1. monoclinic wolframite-type CuWO$_4$, (011)-oriented surface, outermost layer O, subsurface Cu: r2SCAN depth of empty surface states below the conduction band minimum 0.44 eV, scalar surface stress ½ Tr f (positive if tensile) -0.1 N/m
2. Ca2 Sn1 Sr1 Te4 (space group P2/m), (001)-oriented surface, outermost layer half a layer of SrSn, subsurface 2 Te: r2SCAN+rVV10 depth of empty surface states below the conduction band minimum 0.23 eV, scalar surface stress ½ Tr f (positive if tensile) 0.1 N/m
3. O4 Sn1 W1 (space group P2$_1$3), (110)-oriented surface, outermost layer SnO, subsurface O: r2SCAN depth of empty surface states below the conduction band minimum 0.43 eV, scalar surface stress ½ Tr f (positive if tensile) 0.3 N/m
4. Fe3 O3 Se2 Sr2 (space group Pbam), (110)-oriented surface, outermost layer half a layer of Fe, subsurface Se: r2SCAN depth of empty surface states below the conduction band minimum 0.12 eV, scalar surface stress ½ Tr f (positive if tensile) 0.1 N/m
5. Be1 Te2 Zn1 (space group I$\bar{4}$2d), (102)-oriented surface, outermost layer Te, subsurface Zn$_2$Be$_2$Te$_2$: r2SCAN+rVV10 depth of empty surface states below the conduction band minimum 0.18 eV, scalar surface stress ½ Tr f (positive if tensile) 0.3 N/m
6. Li2CaGeO4 (space group I-42m), (001) surface, ending in half a plane of Li over 2 O: r2SCAN depth of empty surface states below the conduction band minimum 0.66 eV, scalar surface stress ½ Tr f (positive if tensile) 1.1 N/m
7. Ag2 Cu2 O6 Te1 (space group C2/m), (110)-oriented surface, outermost layer Cu, subsurface 2 O: r2SCAN depth of empty surface states below the conduction band minimum 0.36 eV, scalar surface stress ½ Tr f (positive if tensile) -0.5 N/m
8. Li1 O6 Sb1 Sr3 (space group R$\bar{3}$c), (11$\bar{2}$0)-oriented surface, outermost layer 2 Sr, subsurface 2 O: r2SCAN depth of empty surface states below the conduction band minimum 0.94 eV, scalar surface stress ½ Tr f (positive if tensile) 0.7 N/m
9. O8 Sn1 Ti3 (space group Immm), (001)-oriented surface, outermost layer 2 O, subsurface Ti$_3$SnO$_4$: r2SCAN depth of empty surface states below the conduction band minimum 0.32 eV, scalar surface stress ½ Tr f (positive if tensile) 1.1 N/m
10. Cr7 O24 P6 (space group P$\bar{1}$), (010)-oriented surface, outermost layer O (out of CrO$_3$), subsurface CrO$_2$ (out of CrO$_3$) and P: r2SCAN+U depth of empty surface states below the conduction band minimum 0.50 eV, scalar surface stress ½ Tr f (positive if tensile) 0.8 N/m
11. C$_{14}$H$_8$N$_2$O$_6$U (space group P$\bar{1}$), (101)-oriented surface, outermost layer half a layer of O$_2$H$_2$, subsurface 2 H: r2SCAN+rVV10 depth of empty surface states below the conduction band minimum 0.15 eV, scalar surface stress ½ Tr f (positive if tensile) 1.2 N/m
12. Al2SiTe (space group I-42d), (001) surface, ending in half a plane of Al over SiTe: r2SCAN+rVV10 depth of empty surface states below the conduction band minimum 0.39 eV, scalar surface stress ½ Tr f (positive if tensile) 0.3 N/m
13. Ga2 Si1 Te1 (space group I$\bar{4}$2d), (110)-oriented surface, outermost layer Ga, subsurface SiTe: r2SCAN+rVV10 depth of empty surface states below the conduction band minimum 0.27 eV, scalar surface stress ½ Tr f (positive if tensile) 0.6 N/m
14. Ca1 Lu2 O4 (space group Pnma), (100)-oriented surface, outermost layer Ca, subsurface O: r2SCAN depth of empty surface states below the conduction band minimum 0.90 eV, scalar surface stress ½ Tr f (positive if tensile) -0.7 N/m
15. mcbirneyite (Cu$_3$V$_2$O$_8$), (001)-oriented surface, outermost layer O, subsurface O and Cu: r2SCAN depth of empty surface states below the conduction band minimum 0.40 eV, scalar surface stress ½ Tr f (positive if tensile) 1.0 N/m
16. Ba2 Cu1 O6 W1 (space group I4/mmm), (001)-oriented surface, outermost layer half a layer of Ba, subsurface O: r2SCAN depth of empty surface states below the conduction band minimum 0.16 eV, scalar surface stress ½ Tr f (positive if tensile) 1.0 N/m
17. MgV2O5 (space group Cmcm), (001) surface, ending in O over V: r2SCAN+U depth of empty surface states below the conduction band minimum 0.27 eV, scalar surface stress ½ Tr f (positive if tensile) 2.1 N/m
18. CrVO4-type TiPO4 (space group Cmcm), (110) surface, ending in P over O: r2SCAN+U depth of empty surface states below the conduction band minimum 1.05 eV, scalar surface stress ½ Tr f (positive if tensile) 3.2 N/m
19. Ba1 O3 Pd2 (space group I4$_1$/amd), (101)-oriented surface, outermost layer half a layer of Pd, subsurface BaO: r2SCAN depth of empty surface states below the conduction band minimum 1.04 eV, scalar surface stress ½ Tr f (positive if tensile) 0.6 N/m
20. Cd1 N2 Si1 (space group Pna2$_1$), (010)-oriented surface, outermost layer N, subsurface CdSi: r2SCAN depth of empty surface states below the conduction band minimum 0.10 eV, scalar surface stress ½ Tr f (positive if tensile) -0.1 N/m
21. Cd1 P2 (space group Pna2$_1$), (110)-oriented surface, outermost layer Cd, subsurface Cd1 P2: r2SCAN depth of empty surface states below the conduction band minimum 0.11 eV, scalar surface stress ½ Tr f (positive if tensile) 0.1 N/m
22. Au3 Ta1 Te4 (space group P$\bar{4}$3m), (110)-oriented surface, outermost layer half a layer of Au$_2$Te$_2$, subsurface AuTaTe$_2$: r2SCAN+rVV10 depth of empty surface states below the conduction band minimum 0.26 eV, scalar surface stress ½ Tr f (positive if tensile) 0.3 N/m
23. Mg3 N2 (space group R$\bar{3}$c), (01$\bar{1}$2)-oriented surface, outermost layer Mg, subsurface N: r2SCAN depth of empty surface states below the conduction band minimum 0.24 eV, scalar surface stress ½ Tr f (positive if tensile) 0.6 N/m
24. Nb2Te3O11 (space group P21212), (011) surface, ending in O (out of TeO2) over O, O, Te, O, TeO (out of TeO2) and O: r2SCAN depth of empty surface states below the conduction band minimum 0.35 eV, scalar surface stress ½ Tr f (positive if tensile) 0.7 N/m